Calculated properties

TPSS predicts that Ba₂O₆PbTi (Amm2) (+1.5% (001) biaxial strain) has an orientationally averaged effective hole mass (harmonic average) of 1.262 m_e. PW91 predicts that C₆Si₅Sn (P3m1) (-3.6% (10-10) biaxial strain) has an orientationally averaged effective hole mass (harmonic average) of 0.627 m_e. optB88-vdW gives anatase HfO₂ an orientationally averaged effective hole mass (harmonic average) of 1.804 m_e. PBE+D3(BJ) predicts that As₄Cl₃P₃ (Pc) (+0.75% (001) biaxial strain) has an orientationally averaged effective hole mass (harmonic average) of 1.605 m_e. PBE+D3(BJ) predicts that ordered Ga₀.₆₂₅Al₀.₃₇₅Se₀.₇₅S₀.₂₅ (P3m1) (under biaxial strain of +2% in the (0001) plane, other dimensions fixed) has an orientationally averaged effective hole mass (harmonic average) of 0.326 m_e, an E_strain of 6.360 meV atom⁻¹ and a mean biaxial stress (tension positive) of 2.262 GPa. r2SCAN predicts that O₆Sb₂W (Aea2) (+2% (010) biaxial strain) has an orientationally averaged effective hole mass (harmonic average) of 2.045 m_e. r2SCAN gives KLuS2 (R-3m) an orientationally averaged effective hole mass (harmonic average) of 0.538 m_e. PBE predicts that ordered CdS₀.₂₅Se₀.₂₅Te₀.₅ (R3m) (+4.5% (0001) biaxial strain) (remark: doubtful: the gap is so narrow that the bands may be inverted) has an orientationally averaged effective hole mass (harmonic average) of 0.215 m_e. PBEsol+D3(BJ) predicts that F₆KSb (P4₂/mcm) has an orientationally averaged effective hole mass (harmonic average) of 5.976 m_e. Measurements on unstrained GeP2Zn (I-42d) find a hole mass of 0.5 m_e (260 to 430 K, transport). PBE predicts that GeP₂Zn (I-42d) (lattice parameters set to CdGeP₂ values) has an orientationally averaged effective hole mass (harmonic average) of 0.122 m_e. revPBE gives ordered SrHf₀.₅Ti₀.₅O₃ (Amm2) (-3% (001) biaxial strain) (remark: doubtful) an orientationally averaged effective hole mass (harmonic average) of 1.389 m_e. WC gives cubic perovskite CsF₃Mg (under uniaxial strain of -1.5% in the [111] direction) an orientationally averaged effective hole mass (harmonic average) of 1.209 m_e.